When the elementary step CH$_{2}$NH$_{2}$* + * → CH$_{2}$NH* + H* on Ru(0001) is calculated with optB88-vdW//rev-vdW-DF2 (remark: not checked against measurements), the reaction energy (each species adsorbed separately) is -0.22 eV. We ran r2SCAN+rVV10//rev-vdW-DF2 on the reaction CH3F* → CH3* + F* on Mo(321) (remark: not checked against measurements) and found that its reaction energy (each species adsorbed separately) is -3.19 eV.